Crystal & Symmetry & System & Theory & Remark & Result \\
\hline
Ca$_2$Rh$_4$InSb$_3$ & P$\bar{4}$m2, #115 & - & r2SCAN+SOC & - & average DOS within approximately ±0.4 eV of the Fermi level 0.553 states/eV per atom \\
MgScS2 & R-3m & (11-20) surface, 7.2 Å film & mBEEF & doubtful: it includes the strain energy of another functional's geometry & E$_{surf}$ 0.99 J/m2 \\
MgMnP & P4/nmm, #129 & - & HSEsol & - & average DOS within approximately ±0.4 eV of the Fermi level 0.155 states/eV per atom; spin polarization near E$_F$ -79.97 %; highest spin moment of any atom 3.903 μ_B \\
Cu$_3$In (100) & I4/mmm, #139 & 7.6 Å film & DFT-HSE06 & - & calculated band gap E$_g$ 0.00 eV \\
LaPtAlSi$_2$ (100) & I4mm, #107 & 10.9 Å film & PET-OMAD-S (machine-learned potential) & - & E$_{surf}$ 1.02 J/m2 \\
TaNbAsP & Cc, #9 & $\mathrm{V_{Ta}}$[0] (site 2 of 2), 32-atom cell & DFT-r2SCAN & - & mean outward NN displacement Δr around the defect -0.031 Å; greatest distance moved by any host atom 0.105 Å \\
HgZn2S3 & P21 & (110) surface, 7.6 Å film & DFT-HSE06 & - & E$_{surf}$ 0.30 J/m2 \\
Ag2CdGeS4 & Pmn21 & - & OFR2 & doubtful: it includes the strain energy of another functional's geometry & E$_f$ -0.41 eV per atom \\